DFT results

α-aluminium oxide, Zr substituting for Al (Zr_Al), charge -1, spin 1, about C3 symmetry, nucleus: Al with 6 O at 1.82 to 2.01 Å, 3.45 Å from the atom with the most spin, mean of 3 alike by HSE06 (remark: the isotropic part lacks core polarization) → a_iso(²⁷Al) 9.25 MHz, b(²⁷Al) = (A_∥ − A_iso)/2 0.64 MHz